First-principles data

[r²SCAN] Ti₄VIr₃ [I4/mmm], (100) surface, 4.3-Å-thick slab: workfunction = 4.3 eV
[vdW-DF-cx] TiSiSb [P4/nmm], (100) surface, 5.4 Å film: workfunction = 4.1 eV
[BEEF-vdW] Ti₃Ni₃Ge₂Si [P6̄2m], (101̄0) surface, 5.3-Å-thick slab: workfunction = 3.9 eV
[vdW-DF3-opt1] RhSn2 [Fm-3m], (311) surface, 11.4 Å film: workfunction = 4.7 eV
[GGA-PBEsol] Rb₃NiO₂ [P4₂/mnm], (100) surface, 9.3-Å-thick slab: workfunction = 1.9 eV
[HSE12] Sc₂HfB₆ [P6/mmm], (101̄0) surface, 14.1-Å-thick slab: workfunction = 3.8 eV
[MS-PBEl] CrB-type LaGa [Cmcm], (100) surface, 6.7-Å-thick slab: workfunction = 3.0 eV
[GGA-PBEsol] CrPd₂Au₆ [C2/m], (100) surface, 11.5-Å-thick slab (remark: not the ground state): workfunction = 5.0 eV
[HSE] Ru₅PdGa₆ [Immm], (001) surface, 19.1-Å-thick slab: workfunction = 4.7 eV
[r²SCAN] ZnP2 [Pna21], (010) surface, 10.2 Å film: workfunction = 4.8 eV
[HSE] Ti4SnC2Se [P-6m2], (11-20) surface, 6.4 Å film: workfunction = 3.7 eV
[HSE] BaZnAl₃ [I4̄m2], (100) surface, 6.7-Å-thick slab: workfunction = 3.4 eV
[GGA-PBEsol] Ti₄IrRh [P4/mmm], (101) surface, 5.8-Å-thick slab: workfunction = 3.3 eV
[HSE] AgCu₂Al [P4mm], (110) surface, 6.5-Å-thick slab (remark: doubtful: the k-mesh, or the interpolation on it, may be too coarse): workfunction = 4.6 eV
[LDA] Y₃Rh₂NiIn₃ [P6̄2m], (101̄0) surface, 12.8-Å-thick slab: workfunction = 3.1 eV
[HISS] Zr3ZnIn2 [P4/mmm], (110) surface, 8.7 Å film: workfunction = 4.0 eV
[SG4] InNiSb [F-43m], (110) surface, 10.9 Å film: workfunction = 4.3 eV
[optPBE-vdW] ZrRuAl [Cmcm], (100) surface, 8.2-Å-thick slab: workfunction = 4.5 eV
[GGA-PBEsol] CaNbRh2 [P4/mmm], (110) surface, 4.4 Å film: workfunction = 3.6 eV
[r²SCAN] SrMgPd, (100) film, about 8 Å thick, with Ni for the outermost Pd: workfunction = 3.5 eV
[MS1] LaRh₂SbAs [P4/nmm], (100) surface, 4.4-Å-thick slab: workfunction = 3.8 eV
[LDA] FePd₂O₆, sheet (remark: doubtful): workfunction = 7.3 eV
[HSE] TaV₅C₄ [C2/m], (100) surface, 6.1-Å-thick slab: workfunction = 4.3 eV
[GGA-PBEsol] Nb2Cu, (101) film, about 8 Å thick, with Li for the outermost Cu: workfunction = 3.3 eV
[GGA-PBEsol] LaRu₂Sb₂, (101) film, about 8 Å thick, orientation given in the ordered crystal's axes, with phosphorus in place of the outermost antimony: workfunction = 4.5 eV
[HSE] Ag6Cu [R-3m], (11-20) surface, 5.7 Å film: workfunction = 4.0 eV
[LDA] ordered Sr₃In₀.₅Al₀.₅ [I4/mmm], (100) surface, 14.3-Å-thick slab: workfunction = 1.8 eV
[LDA+U] CmO2 [Fm-3m], (111) surface, 9.3 Å film (remark: doubtful): workfunction = 6.1 eV
[HSE03+SOC] Ag₃SeF₂ [Immm], (010) surface, 10.3-Å-thick slab: workfunction = 5.5 eV
[HISS] Ta₆RhPt₅ [Immm], (001) surface, 17.8-Å-thick slab: workfunction = 4.6 eV
[optB86b-vdW] Mg3Sc3Pd2Au, (10-10) film, about 12 Å thick (on the ordered crystal's own axes): workfunction = 3.7 eV
[r²SCAN] TaMnFeSn [F4̄3m], (110) surface, 6.4-Å-thick slab: workfunction = 4.6 eV